Calculated properties

Within optB86b-vdW, a nickel substitutional on aluminum (Ni(Al)) (8-fold site) in orthorhombic Pd5Al3 [No. 55] (on 1 of 12 sublattice sites) (remark: doubtful: it includes the strain energy of another functional's geometry) is found to have a substitution energy of 1.5 eV.
Within PET-OMat-S (machine-learned potential), an arsenic substitutional on germanium (As(Ge)) in orthorhombic TiRuGe [No. 62] (on 1 of 8 sublattice sites) is found to have a substitution energy of -0.3 eV.
Pd substituting for Pt in Ti3Pt [Pm-3n] (1 in 8) was studied in HSE06, where its substitution energy equals 1.3 eV.
A hafnium substitutional on yttrium (Hf(Y)) (next to 2 Al and 6 Zn) in orthorhombic Y4Zn3Al [No. 47] (on 1 of 16 sublattice sites) was studied in HSE06, where its substitution energy equals 0.8 eV.
Within PET-OMat-S (machine-learned potential), an antimony substitutional on lead (Sb(Pb)) in orthorhombic Rb2CdPb [No. 63] (on 1 of 8 sublattice sites) is found to have a substitution energy of -0.6 eV.
A selenium substitutional on polonium (Se(Po)) in cubic Ra2CuPoO6 [No. 225] (on 1 of 4 sublattice sites) was studied in r2SCAN (remark: doubtful), where its substitution energy equals 0.8 eV.
A copper substitutional on nickel (Cu(Ni)) (site 2 of 7) in monoclinic CoNi7Ge4 [No. 6] (on 1 of 14 sublattice sites) was studied in r2SCAN, where its substitution energy equals 0.7 eV.
An antimony substitutional on niobium (Sb(Nb)) in 1T-NbS2 (on 1 of 9 sublattice sites) was studied in PBEsol (remark: doubtful: it includes the strain energy of another functional's geometry), where its substitution energy equals 3.3 eV.
Within r²SCAN+rVV10, Ga substituting for Zn (site 1 of 2) in CdZn2Se3 [P3m1] (1 in 8) (remark: doubtful: it includes the strain energy of another functional's geometry) is found to have a substitution energy of 1.4 eV.
A carbon substitutional on phosphorus (C(P)) (site 1 of 3) in monoclinic In8P3As2Sb3 [No. 8] (on 1 of 9 sublattice sites) was studied in LDA (remark: doubtful: it includes the strain energy of another functional's geometry), where its substitution energy equals 3.2 eV.
A tellurium substitutional on silicon (Te(Si)) in akimotoite (MgSiO3) (on 1 of 8 sublattice sites) was studied in PBEsol, where its substitution energy equals 7.8 eV.
Within MACE-MPA-0+D3(BJ) (machine-learned potential), Cd substituting for Ga (site 1 of 3) in GaAlAs2 [P3m1] (1 in 12) is found to have a substitution energy of 1.0 eV.
Within r2SCAN, an antimony substitutional on sulfur (Sb(S)) (site 3 of 3) in monoclinic Ca6S5 [No. 12] (on 1 of 15 sublattice sites) is found to have a substitution energy of 3.0 eV.
A platinum substitutional on gold (Pt(Au)) in tetragonal AuCu2In [No. 119] (on 1 of 9 sublattice sites) was studied in PBEsol, where its substitution energy equals -0.6 eV.
Within PBEsol, Au substituting for Al in A15 Nb3Al [Pm-3n] (1 in 8) is found to have a substitution energy of -0.1 eV.
Within WC, Te substituting for Se in wurtzite MgSe [P63mc] (1 in 18) (remark: doubtful: it includes the strain energy of another functional's geometry) is found to have a substitution energy of 1.0 eV.